Simulation summary

Cu1 In1 Tl1 (F4̄3m) by PBEsol with the coupling to phonons → γ 3.44 mJ/(mol K²)
LaPdTl (P-62m) by PBEsol with the coupling to phonons → γ 10.22 mJ/(mol K²)
Bi2 K1 (Fd3̄m) by PBEsol with the coupling to phonons → γ 5.31 mJ/(mol K²)
Hg3 In1 (Pm3̄m) by PBEsol with the coupling to phonons → γ 4.97 mJ/(mol K²)